{"formula": "a-HfO2 functionalized with OH at 6.7 groups/nm²", "case": "surface O atom (bonded to 2 Hf, and to N of the adsorbate; 2.2 Å below the adsorbate-free surface's top heavy atom) beside intact adsorbed NH, adsorbed at a surface density of 0.84 × 10¹⁴ per cm²", "xc": "r2SCAN+rVV10", "remark": "one small patch, and a learned potential made the glass; a bond of the surface opens", "shortest O-Hf bond distance [Å]": 2.17, "largest bond length d(O–Hf) [Å]": 2.22, "O(surface)-N(adsorbate) bond distance [Å]": 1.45}